Calculated properties

1. KPH4 [Cmcm]: DFT-r2SCAN conduction-band density-of-states effective mass 1.5 m0, conduction band effective density of states N_c at 300 K 4.5e+19 per cm³, energy difference between the first and second conduction bands 0.50 eV, effective mass of holes 0.98 m0, valence-band density-of-states effective mass 1.3 m0, effective density of states at the valence band edge at 300 K 3.6e+19 per cm³
2. LaMgZn4 [P6/mmm]: DFT-r2SCAN Im ε_inter at ħω = 3 eV 11, Im ε_inter at ħω = 5 eV 7.0
3. TiTeSe [P3m1]: r2SCAN+rVV10 average imaginary part of the interband relative permittivity (800–2500 nm) 21
4. L21 AlMnCu2: DFT-r2SCAN formation energy from the elements -0.23 eV per atom
5. UPa3Rb3S8 [R-3m]: r2SCAN+rVV10 density of states at the Fermi level with spin-orbit coupling 0.59 per eV per atom
6. AlCu4Pt5 [P4/mmm]: DFT-r2SCAN hyperbolic bandwidth 0.00 eV, average imaginary part of the interband relative permittivity (800–2500 nm) 42
7. In8Ag3La3 [Immm]: DFT-r2SCAN g(E_F) 0.22 per eV per atom
8. PtPd5La2 [Pbam]: DFT-r2SCAN average QTAIM charge of La 1.50 e, average QTAIM charge of Pd -0.44 e, average QTAIM charge of Pt -0.80 e
9. PdSc2Ge3 [Cm]: DFT-r2SCAN reflectivity (450 nm) 52 %, reflectivity (550 nm) 56 %, reflectivity (633 nm) 55 %, reflectivity (650 nm) 55 %
10. ScCuS2 [C2/m]: DFT-r2SCAN formation energy from the elements -1.47 eV per atom
11. Al8Cu4Ba [I4/mmm]: DFT-r2SCAN bulk modulus B 94 GPa
12. SrBaOTe [Cmcm]: r2SCAN+rVV10 average volume per atom 30.4 Å³ per atom
13. BiAuLi2 [F-43m]: DFT-r2SCAN Im ε_inter at ħω = 3 eV 16, Im ε_inter at ħω = 5 eV 6.0
14. SrPtAl [Pnma]: DFT-r2SCAN Im ε_inter at ħω = 0.5 eV 52, Im ε_inter at ħω = 0.75 eV 48, Im ε_inter at ħω = 1 eV 36, Im ε_inter at ħω = 1.25 eV 24, Im ε_inter at ħω = 1.5 eV 19, Im ε_inter at ħω = 2 eV 12
15. InCoLa2 [P4/mmm]: DFT-r2SCAN 400–700 nm absorption cross section per volume of a sphere in water in the small-particle limit 15 μm²/μm³, 700–1350 nm absorption cross section per volume of a sphere in water in the small-particle limit 4.8 μm²/μm³
16. Fe2ScP2 [I4/mmm]: DFT-r2SCAN unscreened Drude plasma energy 3.88 eV, lowest principal unscreened plasma frequency 3.34 eV, first (lowest) plasmon energy 20.59 eV, solar-weighted absorptance of an optically thick sample 49 %, T_lum (film thickness 10 nm) 31 %, hyperbolic bandwidth 0.00 eV